| Crystal | System | Theory | Remark | C_Q (e²qQ/h) of ¹⁷O [MHz] |
|---|---|---|---|---|
| amorphous InGaZnO4 of low density (5.53 g/cm³) | O atom (bonded to 1 Ga and 3 Zn at 1.83 to 2.23 Å), defect-free, quenched sample 5 | HSE06 on r2SCAN geometries | such values missed their lab check; a learned potential made the glass | -2.55 |